First-principles data

tetragonal ordered Cs0.5Rb0.5Au2P (I-4m2, no. 119) by r2SCAN+rVV10 -> valence-band hole effective mass within the ab plane 0.48 mₑ, mh* along c 2.3 mₑ
monoclinic ZnC4O4·2H2O (C2/c, no. 15) by DFT-r2SCAN -> average QTAIM charge of Zn 1.47 e, average QTAIM charge of H 0.64 e, average QTAIM charge of C 0.86 e, average QTAIM charge of O -1.24 e
rhombohedral Sb4Se3 (R-3m, no. 166) by r2SCAN+rVV10 (remark: metallic, and in good metals electrons carry most of the heat) -> B/G ratio 1.69, speed of sound (longitudinal) 3.27 km s⁻¹, transverse speed of sound 1.88 km s⁻¹, average elastic wave velocity vm 2.09 km s⁻¹, Debye characteristic temperature 204 K, minimum lattice thermal conductivity 0.42 W/m-K
monoclinic antimony pentachloride (P2_1/c, no. 14), Sb-121 Moessbauer spectrometry by r2SCAN+rVV10 -> average isomer shift relative to InSb 4.25 mm/s
meridianiite (MgSO4·11H2O) by r2SCAN+rVV10 -> H–O nearest-neighbor distance 0.97 angstrom, S–O nearest-neighbor distance 1.47 angstrom, Mg–O nearest-neighbor distance 2.04 angstrom
monoclinic P4PmU2Y (P2/m, no. 10) by DFT-r2SCAN -> total moment (4f moments not included) 0.00 μB per formula unit
orthorhombic NbNiPt6 (Fmmm, no. 69) by DFT-r2SCAN -> D(EF) with spin-orbit interaction 0.73 per eV per atom, atomisation energy per atom including spin-orbit effects 5.58 eV atom⁻¹
orthorhombic Cu3NiY (Cmcm, no. 63) by DFT-r2SCAN -> unscreened free-electron (Drude) plasma energy 4.01 eV, minimum principal-axis bare plasma energy ħω_p,min 3.57 eV, lowest plasmon frequency 13.20 eV, negative of the ratio of the real to the imaginary part of the permittivity at 633 nm 0.32, opaque-surface solar absorptance α_sol 37 %, light transmittance τv of a 10 nm layer 29 %
monoclinic AtBa2C2 (C2/c, no. 15) by r2SCAN+rVV10 -> Fermi-level DOS projected onto Ba 5d orbitals (per eV per Ba atom) 0.96, Fermi-level DOS projected onto C 2p orbitals (per eV per C atom) 0.30, Fermi-level DOS projected onto At 6p orbitals (per eV per At atom) 0.046
orthorhombic InS6Tb3 (Pnnm, no. 58) by r2SCAN shifted to the HSE06 gap -> a-axis refractive index at 589 nm 2.84, index of refraction along b at a wavelength of 589 nm 2.98, refractive index at 589 nm for light polarized along c 2.87
cubic AlCu4Hf (F-43m, no. 216) by DFT-r2SCAN -> nearest-neighbour Cu–Cu distance 2.43 angstrom, Cu–Al nearest-neighbor distance 2.85 angstrom, Hf–Cu nearest-neighbor distance 2.85 angstrom
cubic Br6Cs2NaPu (Fm-3m, no. 225) by r2SCAN+U -> net magnetization 0.15 T
tetragonal Cr3Pt12Ta (P4/mmm, no. 123) by DFT-r2SCAN -> net magnetic moment μ 0.60 μB per atom
tetragonal F8HfLi2Pb (I-4, no. 82) by DFT-r2SCAN -> electron occupation of the 2p subshell per fluorine atom 5.6, VBM-referenced center of mass of the occupied F 2p partial DOS -2.85 eV
triclinic HO3SeTl (P-1, no. 2) by DFT-r2SCAN -> principal EFG component Vzz at the Se site -38.1 ×10²¹ V/m², electric field gradient asymmetry η at the selenium nucleus 0.45
C (R-3m) by r2SCAN+rVV10 -> real part of the dielectric function at 633 nm 4.5, ε″(633 nm) 5.6
trigonal Ca4O9U2 (P-3c1, no. 165) by r2SCAN+U -> electron occupation of the 6d subshell per uranium atom 1.7, VBM-referenced center of mass of the occupied U 6d partial DOS -3.73 eV, electron occupation of the 5f subshell per uranium atom 2.5, VBM-referenced center of mass of the occupied U 5f partial DOS -1.56 eV, electron occupation of the 2p subshell per oxygen atom 4.9, VBM-referenced center of mass of the occupied O 2p partial DOS -2.71 eV
NbV2Ir (P42/mmc) by DFT-r2SCAN -> electron occupation of the 4d subshell per niobium atom 4.4, occupied Nb 4d band center relative to the Fermi level -2.76 eV, electron occupation of the 3d subshell per vanadium atom 3.9, occupied V 3d band center relative to the Fermi level -1.82 eV, electron occupation of the 5d subshell per iridium atom 7.8, occupied Ir 5d band center relative to the Fermi level -3.85 eV
tetragonal AlGeNi6 (P4/mmm, no. 123) by DFT-r2SCAN -> net magnetic moment μ 0.16 μB per atom
tetragonal AuNbZr6 (I4/mmm, no. 139) by DFT-r2SCAN -> imaginary dielectric function ε2 (interband only) at 3 eV 15, imaginary dielectric function ε2 (interband only) at 5 eV 7.9
hexagonal As2PtSc6 (P-62m, no. 189) by DFT-r2SCAN -> average QTAIM charge of Sc 1.34 e, average QTAIM charge of Pt -3.56 e, average QTAIM charge of As -2.24 e
rhombohedral F2NiPt (R-3m, no. 166) by r2SCAN+U+rVV10 -> D(EF) with spin-orbit interaction 0.29 per eV per atom
monoclinic Co2Pt5Rh5 (C2/m, no. 12) by DFT-r2SCAN -> logarithmic volume derivative of the magnetic moment 2.25, bulk modulus of elasticity 244 GPa
rhombohedral Li2PaPt2 (R-3m, no. 166) by DFT-r2SCAN -> average interband contribution to Im(ε) in the 800–2500 nm range 29